First-principles data

Crystal & Symmetry & Method & Remark & Result \\
\hline
trigonal NaLiTeF$_{6}$ & P312, No. 149 & SevenNet-l3i5 (machine-learned potential) & doubtful: the cell is unstable against strain in DFT & elastic constant C11 46.78 GPa; elastic constant C12 38.93 GPa; elastic constant C13 17.76 GPa; elastic constant C33 37.75 GPa; elastic constant C44 -12.07 GPa \\
tetragonal InAu$_{7}$Ge$_{2}$ & I4/mmm, No. 139 & MACE-MPA-0 (machine-learned potential) & - & elastic constant C11 100.4 GPa; elastic constant C12 78.66 GPa; elastic constant C13 87.39 GPa; elastic constant C33 100.7 GPa; elastic constant C44 12.43 GPa \\
tetragonal Sc$_{5}$RhGa$_{4}$ & P4/mmm, No. 123 & PET-OMat-S (machine-learned potential) & - & elastic constant C11 98.45 GPa; elastic constant C12 77.48 GPa; elastic constant C13 85.52 GPa; elastic constant C33 72.51 GPa; elastic constant C44 63.62 GPa \\
rhombohedral ordered Hf$_{2}$Zr$_{1.5}$Ti$_{1.5}$Cu & R$\bar{3}$m, No. 166 & PET-OMAD-S (machine-learned potential) & - & elastic constant C11 64.83 GPa; elastic constant C12 114.6 GPa; elastic constant C13 90.32 GPa; elastic constant C33 151.9 GPa; elastic constant C44 -34.84 GPa; highest zone-centre vibration of the computed cell 277.9 cm⁻¹ \\